compound	space group	case	functional	remark	result
(101) surface of α-cristobalite SiO₂ with 4.9 NH₂ groups per nm²	-	band of the skeletal bend at N bonded to two C and Hf (mixed with the skeletal bend at Hf bonded to five N; the higher in wavenumber of 2 such; 2 modes per cell) at the reacting site after the step N-H* + Hf(NEtMe)4 → N-Hf(NEtMe)3* + HNEtMe, cell covering 1.6 square nanometres	PBEsol	such values missed their lab check in r2SCAN+rVV10; one of several forms of this termination; the product may have lower forms	intensity-weighted band centre (harmonic) 409 1/cm
hafnium zirconate	No. 7	pair made of interstitial hydrogen and a zirconium monovacancy (Hᵢ–V_Zr), polar orthorhombic phase, Hf and Zr in alternate (001) planes, charge -1, C1 symmetry, local vibrational mode: the 3rd highest of 3, mainly a stretch of O-O	HSE06 at r²SCAN's lattice	its lab check passed, but had no case like this	harmonic frequency 939 1/cm